{"compound": "monoclinic Ta₂Te₃", "space_group": "C2/m, #12", "system": "2D slab, thickness 1 layer", "method": "GGA-PBEsol", "work function φ [eV]": 4.51}
{"compound": "monoclinic Ca₂PtAs₂", "space_group": "C2/m, #12", "system": "(110) face, film 7.9 angstroms in thickness", "method": "DFT-LDA", "work function φ [eV]": 4.30}
{"compound": "tetragonal ordered Hf₀.₅Zr₀.₅Ag", "space_group": "P4mm, #99", "system": "(110) face, film 12.1 angstroms in thickness", "method": "WC", "work function φ [eV]": 3.87}
{"compound": "tetragonal Ag₃Cu₇", "space_group": "P4/mmm, #123", "system": "(110) face, film 6.0 angstroms in thickness", "method": "HSE12s", "work function φ [eV]": 4.38}